r2SCAN meta-GGA gives the complex formed by P on the In site and an O dopant on a P site in cubic indium phosphide (space group #216) (charge state +3, C_3v symmetry) a d(P–O) at the defect (64-atom host supercell, 1 k-point) of 1.511 Å and a total magnetic moment (spin contribution) of 0 μ_B.

B3LYP-D4/C-PCM with no outer waters gives [Ga(C3H4N2)2(OH)(H2O)3]²⁺ in aqueous solution (octahedral, singlet, ligand bound by 2 ring N, protonated at ring N ×2; ligand, in any protonation state: imidazole) an O-H bond distance (most positive H) of 0.973 Å, a ZPE of 618.8 kJ mol⁻¹ and a CN of Ga of 6.

HSE06-D3(BJ)//r2SCAN+rVV10 predicts that the ligand transfer F* + AlH(CH3)2 → H* + AlF(CH3)2, which hands H to a top In atom (originally bonded to 6 F) on (01-12) InF3 (1.17 nm² supercell) (remark: not checked against measurements) has an energy of adsorption before the reaction step (negative if bound) of -2.47 eV, a net reaction energy including product desorption, relative to the separated reactants of -0.74 eV, an energy of the adsorbed product state with respect to the separated reactants of -2.56 eV and a ΔE_des of the gaseous product of 1.82 eV.

HSE06 on r2SCAN geometries predicts that an O atom (bonded to 4 Zn; 3.02 Å from the defect) at an O vacancy with two H 4.3 Å away (charge 0; as two H on metals; the missing O was bonded to 4 In; the metals nearest to the vacant site are In at 2.2 Å, In at 2.7 Å, In at 2.7 Å, In at 2.9 Å and Zn at 3.0 Å) in amorphous In-Zn mixed oxide with a molar In-to-Zn ratio of 1:2 (remark: such values missed their lab check; a learned potential made the glass; includes a lasting rearrangement of the glass) has a ¹⁷O QCC (C_Q) of 2.72 MHz.

r2SCAN+rVV10 gives the band of the bend of OH bonded to two Hf (mixed with the Hf-O stretch of OH bonded to two Hf; symmetric Hf-O stretch of OH bonded to two Hf; the 6th highest in wavenumber of 7 such; one mode per cell) at the reacting site after the step O-HfCl3* + H2O → O-HfCl2(OH)* + HCl (earlier: HfCl4 binds at O-H and loses Cl as HCl) on amorphous HfO2 with 6.7 OH/nm² (1.2 nm² surface cell) (remark: not checked against measurements; one small patch, and a learned potential made the glass; the product may have lower forms) an out-of-plane IR intensity per cell of 4.5 km/mol.

r2SCAN ΔSCF on r2SCAN+rVV10 geometries gives an N atom (in C2H6N; bonded to 2 C, and to 2 Mo of the surface) of reacted W(NtBu)2(NMe2)2 (split into C10H24N3W (on Mo) and C2H6N (on Mo)) on pristine Mo(110) (surface coverage 0.65 nm⁻²) (remark: its lab check passed, but had no case like this; other products may be lower) a BE(N 1s) relative to the Fermi edge with single-line experimental calibration of 398.48 eV.

transition-state theory with Eckart tunneling on CCSD(T)//ωB97X-D3(BJ) gives the WO2Cl + SiCl4 abstraction channel of the gas-phase WO2Cl2 + SiCl3 reaction (remark: not checked against measurements; strong spin-orbit coupling is left out; its basis overbinds saddles with such heavy atoms, so the barrier is probably too low) a log10 k_HPL at 100 °C (k in cm³/molecule/s) of -18.4, a log10 k_HPL at 200 °C (k in cm³/molecule/s) of -17.8, a log10 k_HPL at 300 °C (k in cm³/molecule/s) of -17.3 and a log10 k_HPL at 400 °C (k in cm³/molecule/s) of -17.0.

HSE06 on r2SCAN geometries gives a Zn atom (bonded to 4 O at 1.90 to 2.07 Å) in amorphous Ga-Zn mixed oxide with a molar Ga-to-Zn ratio of 1:5 (defect-free, melt-quenched sample 7) (remark: such values missed their lab check; a learned potential made the glass) a QCC C_Q for Zn-67 of 24.1 MHz.

ωB97M-V/C-PCM//B3LYP-D4 gives the acid hydrolysis of the Si–Si bond in the silicon cluster model SiH2F-SiH3 by H3O⁺ in aqueous solution (3 additional explicit water molecules, 1 M etchant, associative mechanism) (remark: this method missed its lab check; probably too high, as the hydronium must stay beside the bond) a Gibbs free energy barrier at 25 °C (largest rise from the reactants or any preceding minimum) of 176.9 kJ mol⁻¹ and a log10(k_Eyring/s⁻¹) per bond at 25 °C with 1 mol/L etchant of -18.2.

HISS + one-dimensional multiphonon theory with HSE06 coupling gives the nitrogen–vacancy centre in cubic diamond (carbon) (overall spin moment 0 μB when the defect charge is +1, 1 μB when it is 0) (remark: may be a broken-symmetry spin state; other routes probably dominate; such values missed their lab check badly, and real capture can be far faster) a direct nonradiative multiphonon hole capture cross section at room temperature, initial charge state 0 of 2e-21 cm².

r2SCAN+rVV10 predicts that the etch step COF2(g) → COF (on 1 P) + F (on 1 Ga) (COF2 breaking its C-F bond) on GaP(110) at zero adsorbate coverage (1.25 nm² supercell) (remark: not checked against measurements; the path starts from an adduct; the saddle covers only a later part of the step) has a forward activation barrier starting from the adsorbed reactant of 0.08 eV, a TS energy relative to separated reactants of -0.70 eV and an overall barrier (largest rise from any state to a later one) of 0.08 eV.

PW6B95-D3(BJ)//ωB97X-D3(BJ) predicts that the reactant complex of the gas-phase reaction MoCp2 + SiH3NHSiH3 → MoH(N(SiH3)2)Cp2 (triplet; second reactant: a molecular model of an imide bridge; surface modeled: silicon nitride) (remark: not checked against measurements) has an enthalpy change from the free reactants at 298 K of -26.5 kJ mol⁻¹.

RPBE//r2SCAN+rVV10 predicts that the etch step Br2(g) → Br (on 1 O) + Br (on 1 W) (Br2 breaking its Br-Br bond) on clean m-WO3(001) (1.08 nm² supercell) (remark: not checked against measurements) has a forward activation barrier starting from the adsorbed reactant of 1.92 eV, a TS energy relative to separated reactants of 2.18 eV, an energy barrier for the back reaction of 0.16 eV and an overall barrier (largest rise from any state to a later one) of 2.18 eV.

DFT (PBEsol) predicts that the band of the Ge-O stretch of OH bonded to Ge (4 modes per cell) at the reacting site before the step O-H* + SiMe3(NMe2) → O-SiMe3* + HNMe2 on Ge(100)-(2×1), with one OH and one H on each dimer, and every OH on the same side of the row (1.3 nm² cell) has an ω_harm (intensity-weighted mean) of 640 1/cm.

DD-r2SCAN gives Cu on Zr's site in monoclinic ZrO2 (space group P21/c) (net spin 3 μB at charge +2 and 2 μB at charge +1) (remark: the same atoms are lower as another defect; the spin is unsure; the host also self-traps holes; such values missed their lab check) a vertical photoionisation energy for hole release from charge state +2 of 2.04 eV.

HISS predicts that La_Al near the a-Al2O3/a-InGa3Zn2O8 interface (5-coordinated site (all O) in amorphous InGa3Zn2O8, 0.4 Å away from interface 1) (remark: one site in one model; a metastable level in HSE06; the glass itself may hold the carrier; includes a wider rearrangement of the stack; involves a charge at which the stack's own anions bond to each other; not converged with the cell's size) has a thermodynamic charge-state transition energy (+2/+1) measured from the valence band top of amorphous InGa3Zn2O8 of 3.39 eV.

TASK on r2SCAN geometries predicts that anatase TiO2 (I41/amd) containing 4.6×10²⁰ cm⁻³ substitutional H on O sites (0.781% site fraction) (periodic dopants in the neutral charge state, lattice vectors of the r2SCAN-relaxed undoped host, spin-orbit effects omitted) (remark: not checked against measurements) has an electron Fermi energy (EF − Ec) from the unperturbed host band structure at the same carrier concentration of 0.202 eV and a DOS at the Fermi level in the rigid-band approximation (undoped host, same electron density) of 3.8e+21 per eV per cm³.

BEEF-vdW on rev-vdW-DF2 geometries predicts that an ordered monolayer of the phosphonic acid C11H23O3P (R-PO(OH)2 → RPO3H* + H*, R = undec-10-enyl, H* on a surface anion) on bare rutile SnO2(110) (remark: not checked against measurements; sensitive to the slab's thickness; a small difference, which magnifies errors; at one density or more, not every molecule is bonded to the surface; at one density or more, protons moved, so the layer isn't quite the equation's product; at one density or more, a proton has passed between the heads, so the equation gives their average form) has a reaction energy per additional molecule as coverage goes from 3.11 to 4.66 nm⁻² (negative if favourable) of -0.9 eV.

PBEsol on r2SCAN+rVV10 geometries predicts that a shorted metal-ferroelectric-metal structure of Pca2_1 HfO2(001) with Mo(110) as top and bottom electrodes (10-cation-layer film, bcc-Mo strained to the film lattice, abrupt monodomain model, polarization referenced to the cubic fluorite phase) (remark: the same calculation in HSE06 missed its lab check) has an n-type Schottky barrier with polarisation pointing away from the interface of 1.65 eV, an n-type Schottky barrier with polarisation pointing towards the interface of 2.07 eV, a hole injection barrier at the electrode from which the polarization points away of 2.74 eV and a hole SBH at the interface on the head side of the polarization vector of 2.32 eV.

r2SCAN + T-matrix and Boltzmann transport predicts that a P dopant on a Se site in sphalerite zinc selenide (1×10²⁰ cm⁻³ of defects in the -1 charge state, neglecting phonon-carrier scattering) (remark: this method missed its lab check on dopants that give free carriers; the defect's scattering is probably a little low) has a reduction in lattice thermal conductivity at room temperature of 11 % and a 300 K thermal resistivity rise due to defects of 6.9 m K/kW.

r2SCAN+rVV10 gives the band of the antisymmetric C-H stretch of CH3 bonded to C (mixed with the C-H stretch of CH2 bonded to C and N; 13 modes per cell) at the reacting site after the step O-H* + Hf(NEt2)4 → O-Hf(NEt2)3* + HNEt2 on α-cristobalite SiO2(101) with 4.9 single silanols per nm² (1.6 nm² cell) (remark: such values missed their lab check in r2SCAN+rVV10; the product may have lower forms) an ω_harm (intensity-weighted mean) of 3094 1/cm, an anharmonic wavenumber estimated from a Morse potential of 2965 1/cm and a harmonic wavenumber ν̃ of the deuterated analogue (D instead of H) of 2290 1/cm.

r2SCAN meta-GGA gives an In atom (bonded to 5 O; 3.09 Å from the defect) at an O vacancy with one H 2.8 Å away (charge -1; as H on metal; the missing O was bonded to 4 In; the metals nearest to the vacant site are In at 1.8 Å, In at 2.1 Å, In at 2.1 Å, In at 2.6 Å and In at 3.7 Å) in am-In2O3 (remark: not checked against measurements; a learned potential made the glass; it may ionize in a larger cell; metals trap two of the electrons, and in HSE06 such forms are almost never as stable as charge +1; without the cell's charged background, about 0.2 eV higher per unit of positive charge; with the core hole its sign may differ) an initial-state contribution to the In 1s binding energy shift from the average over In atoms in the defect-free film of 0.32 eV and an initial-state contribution to the In 1s binding energy shift, referenced to the same atom with no defect present of 0.08 eV.

B3LYP-D4/C-PCM gives TS1 for Ge–O cleavage by H3PO4 in the GeO2 cluster model Ge(OH)3-OGe(OH)3 in aqueous solution (2 further explicit waters, etchant at 1 mol/L, associative path; at this point: Ge-O forms) an interatomic distance r(Ge-O) for the bond to the departing group of 1.792 Å, a magnitude of the imaginary wavenumber of 65 1/cm, a r(Ge–O, forming) of 2.567 Å and a bond angle between the attacking and departing groups of 79 °.

TASK on r2SCAN+rVV10 geometries gives a shorted metal-ferroelectric-metal structure of Pca2_1 Hf0.5Zr0.5O2(001) with Mo(110) as top and bottom electrodes (bcc molybdenum constrained to the film's in-plane cell, ordered alloy 8 cationic layers thick held at -2% biaxial strain, one domain, sharp interfaces, polarization defined against the cubic fluorite parent) (remark: the same calculation in r2SCAN+rVV10 missed its lab check; includes any change in the interface's bonding) a Φn(P away from electrode) − Φn(P toward electrode) of -0.27 eV.

PBEsol on r2SCAN geometries gives Zn migration by the interstitial mechanism in Ti (space group P63/mmc) (remark: the same calculation in r2SCAN missed its lab check) an energy of the highest transition state relative to the substitutional impurity of 2.69 eV.

ωB97X-D3(BJ) gives the TiF3 + GeH3F abstraction channel of the gas-phase TiF4 + GeH3 reaction a ΔS‡(298 K, 1 bar) relative to separated reactants on the doublet surface of -132.3 J/(mol K) and a zero-point energy of the doublet transition state relative to the separated reactants of 5.6 kJ mol⁻¹.

PBEsol ΔSCF on r2SCAN+rVV10 geometries predicts that a C atom (bonded to O and Mo, and to Pd of the surface; one of 2 alike) of intact adsorbed Mo(CO)6 on pristine Pd(111) (surface coverage 0.95 nm⁻²) (remark: its lab check passed, but had no case like this; at best metastable, as a reacted form is lower) has a BE(C 1s) relative to the Fermi edge with single-line experimental calibration of 285.81 eV.

HSE06 on r2SCAN geometries predicts that interstitially incorporated Ir in amorphous Ta2O5 (defect charge +2, EF at mid-gap, mean over cells (lowest-energy site in each)) (remark: not checked against measurements; a learned potential made the glass) has a solution energy relative to a free iridium atom of -4.68 eV.

rev-vdW-DF2 predicts that the reaction cyclo[C(CH3)(SiI)CHCHCHCH]* → (MeCp)* + SiI* on Si-terminated HfSi(210) (axes b < c < a) has a TS C···Si distance (bond cleavage) of 2.89 Å, an absolute value of the transition-state imaginary frequency, frozen slab of 52 1/cm, a total net Bader charge of the adsorbed species in the TS geometry of -0.83 e and a zero-point energy contribution to the forward activation barrier of -0.02 eV.

harmonic transition-state theory on r2SCAN+rVV10//rev-vdW-DF2 gives the reaction Sc(N(CH3)2)3* → Sc(N(CH3)2)2* + N(CH3)2* on Al/Sc-terminated Al3Sc(111) precovered with 5.4 C2H5 per nm² (supercell area of 2.03 nm²) (remark: the same calculation in rev-vdW-DF2 missed its lab check on clean surfaces' barriers; the layer rearranges into a higher form than its reference, and a lower one may exist; may be too fast, as any rise to the separated fragments isn't counted) a log₁₀ of the forward rate constant kf (s⁻¹) at 200 °C of -11.2, a log₁₀ of the forward rate constant kf (s⁻¹) at 300 °C of -7.5, a log₁₀ of the forward rate constant kf (s⁻¹) at 400 °C of -4.9 and a log10 of the reactive sticking coefficient at 300 °C, neglecting site blocking by the layer of -16.5.

HSE06 hybrid DFT predicts that a Mn dopant on an Al site in wurtzite aluminum nitride (charge +2, spin 1, about C3v symmetry, nucleus: Mn with 4 N at 1.80 to 1.81 Å, part of the defect and with the most spin) (remark: not checked against measurements) has a nuclear quadrupole coupling constant of ⁵⁵Mn of 2.37 MHz and a quadrupolar asymmetry parameter ηQ of 0.00.

HISS predicts that Si at the C site near the SiO2/polar 4H-SiC interfaces, model no. 3 (in 4H-SiC, 3.0 Å from interface 2 on the C face (000-1) facing SiO2, bonded to 4 Si) (remark: one site in one model; the same calculation in HSE06 missed its lab check) has an ε(+1/0) − E_VBM, 4H-SiC of 0.57 eV and an ε(0/-1) − E_VBM, 4H-SiC of 3.50 eV.